Cl-covered monoclinic HfO₂(-111) with 2.3 terminal (on-top) and 6.9 bridging Cl per nm², one impact of a neutral 50 eV Ar atom, θ_i = 0°, aim point 0.1 Å off the centre of the largest gap between the top atoms, impact parameters 0.14 Å to O (0.6 Å below the top) and 1.89 Å to Hf (0.1 Å below the top), T = 0 K / r2SCAN molecular dynamics (remark: the slab is thin for this impact; one trajectory, not a mean) / max. Ar depth relative to the highest host atom (positive below, negative above): 3.61 Å